Simulation summary

Task: estimate the r²SCAN result for substitutional Co on Al sites at the (101)[010] symmetric tilt grain boundary of θ-phase CuAl2 (Al-site substitution, d = 1.9 Å from the GB plane, GB area per solute 0.92 nm²) (remark: not checked against measurements; a lower structure of the clean boundary exists).
Answer: segregation energy from a substitutional site in bulk CuAl2 (negative if bound) -0.15 eV